Calculated properties

## CrVO4-type TlPO4
r²SCAN+SOC results
undoped Seebeck coefficient with scattering by density of states (900 K): -820 μV/K

## monoclinic FeNa3F6
r²SCAN+U results
rms displacement at 298 K (Na, a): 0.127 Å
rms displacement at 298 K (Na, b): 0.116 Å
rms displacement at 298 K (Na, c): 0.146 Å
rms displacement at 298 K (Fe, a): 0.091 Å
rms displacement at 298 K (Fe, b): 0.086 Å
rms displacement at 298 K (Fe, c): 0.092 Å